Compound, Symmetry, Case, Functional, Calculated VBM–CBM gap [eV], observed
ZrTi2O, Cmmm, [001]–[100] shear strain: +5.4%, PBE, 0.00, -
Y2CdZrO6, P21/c, "+3% uniaxial strain along [100], other dimensions held", HSE06@PBE, 3.23, -
MgSn3O4, Cm, 5 GPa, revPBE, 0.87, -
rock-salt sodium iodide, -, +1.6% (110) biaxial strain, GLLB-SC, 6.60, unstrained NaI (Fm-3m): band gap 5.9 eV
PdCoOSe, R3m, "uniaxially strained by +1.5% along [0001], zero transverse strain", r2SCAN, 0.00, -
Co3Ni4Cu, P4mm, +1% uniaxial strain parallel to [100], PBE, 0.00, -
Hg2In, I4/mmm, -, PBE, 0.00, -
SnSiO4, F-43m, -, PBE, 2.89, -
AlCl3 (aluminium trichloride), Cmcm, -, HSE06@PBE, 4.37, -
14H-carborundum, P3m1, "ε_biax = +1.6% in the (0001) plane, all other strains zero", PBE0@PBE, 3.27, "unstrained SiC (6H, P63mc): band gap 3.02 eV"
PtIrSi, Pm, -, AM05, 0.00, -
LiMgAs, F-43m, -, HSE06@PBE, 2.01, -
ScYO3, R32, -, LDA, 4.30, ScYO3 (amorphous): band gap 6.0 eV (film)
BiRuO3, R3c, -3.6% (0001) biaxial strain, PW91, 0.00, -
W2TiRuO8, P2/m, +1% (001) biaxial strain, PBEsol, 0.00, -
SnReSe4, P-3m1, 1 GPa, LDA, 0.00, -
Sr2NCl (strontium nitride chloride), R-3m, -, HSE06@PBE, 2.94, -
GeZrO4, P-4m2, -, PBE0, 3.29, -
ZnWO3, R-3c, +0.5% uniaxial strain along [11-20], PBE, 0.00, -
Cd2Hg2Cl3I5, Pmm2, +3% (001) biaxial strain, HSE06@PBE, 2.04, -
SnWTe4, P-6m2, +1.5% (0001) biaxial strain, LDA, 0.00, -
wurtzite CdSe, P63mc, at 4 GPa, r2SCAN0, 2.85, CdSe (P63mc) at ambient pressure: band gap 1.8 eV (295 K)
Ta2Fe3Ga, P63/mmc, -, WC, 0.00, -
SrBaPb2S6, I-42m, 2 GPa, LDA, 0.00, -